At the r2SCAN with semicore states level, an O atom (bonded to 1 In and 2 Ga at 1.87 to 2.09 Å) in underdense amorphous InGaZnO$_{4}$ of density 5.24 g/cm³ (quenched structure 3, no defects) (remark: such values missed their lab check; a learned potential made the glass) shows a quadrupole coupling C_Q of ¹⁷O of 4.75 MHz.
According to RPBE//rev-vdW-DF2, Ir(C5H7O2)3 adsorbed on Si-modified Ir(111) (15.5 Si adatoms per nm²) (1.61 nm² cell, acac: acetylacetonate) (remark: the same calculation in rev-vdW-DF2 missed its lab check on clean surfaces; it binds differently on the clean surface) has a change in adsorption energy from the clean surface (positive if weaker) of -1.28 eV.